Simulation summary

aqueous conversion of [Hf(C2H4NO2)(OH)(H2O)4]²⁺ (pentagonal bipyramidal, singlet, ligand bound by 1 O on N and 1 carbonyl O, protonated at amide N) to [Hf(C2H4NO2)(OH)(H2O)5]²⁺ (dodecahedral, singlet, ligand bound by 1 O on N and 1 carbonyl O, protonated at amide N), balanced by liquid water; ligand, in any protonation state: acetohydroxamate; r²SCAN-D4/SMD//B3LYP-D4 with no outer waters (remark: not checked against measurements); ΔG⦵ at 25 °C: 14.3 kJ mol⁻¹
aqueous conversion of [Zn(C3H4N2)3(H2O)3]²⁺ (octahedral, singlet, ligand bound by 3 ring N, protonated at ring N ×3) to [Zn(C3H4N2)3(H2O)]²⁺ (tetrahedral, singlet, ligand bound by 3 ring N, protonated at ring N ×3), balanced by liquid water; ligand, in any protonation state: imidazole; PBE0-D3(BJ)/SMD//B3LYP-D4 with no outer waters (remark: not checked against measurements); ΔG⦵ at 25 °C: -26.8 kJ mol⁻¹